Compound & System & Method & Remark & Result \\
\hline
gaseous Zr(CH2SiMe3)Cl3 & name: trichloro(trimethylsilylmethyl)zirconium & B2GP-PLYP-D3(BJ)//ωB97X-D3(BJ) & not checked against measurements & IE_v 9.64 eV; first adiabatic ionization energy (cation relaxes to a rearranged structure) 8.83 eV; vertical electron affinity 0.56 eV; adiabatic electron affinity E$_{ea}$ 1.17 eV; anion vertical electron detachment energy (VEDE) 1.76 eV \\
gaseous TaCl3Br2 & name: dibromotrichlorotantalum & B2GP-PLYP-D3(BJ)//ωB97X-D3(BJ) & not checked against measurements & IE_v 10.62 eV; first adiabatic ionization energy (cation relaxes to a rearranged structure) 9.48 eV; vertical electron affinity 2.24 eV; adiabatic electron affinity E$_{ea}$ 2.53 eV; anion vertical electron detachment energy (VEDE) 2.74 eV \\
gaseous AlOCl & name: chlorooxoaluminium & r2SCAN-D4//ωB97X-D3(BJ) & not checked against measurements & IE_v 10.18 eV; IP_ad 9.90 eV; vertical electron affinity 1.03 eV; adiabatic electron affinity E$_{ea}$ 1.80 eV; anion vertical electron detachment energy (VEDE) 2.59 eV \\
gaseous BF & name: boron monofluoride & B2GP-PLYP-D3(BJ)//ωB97X-D3(BJ) & - & IE_v 10.97 eV; IP_ad 10.88 eV \\